Computed values

| formula | symmetry | method | result |
|---|---|---|---|
| CaZrTi₂O₇ | C2 | DFT (r2SCAN) | hole mass (at 6° from [101]) 1.6 m_e; hole mass (along b) 4.6 m_e; hole mass (at 9° from [10−1]) 5.3 m_e |
| Eu₂SnBr₆ | R-3m | r²SCAN+rVV10 | site moments (Eu) 6.88 μB |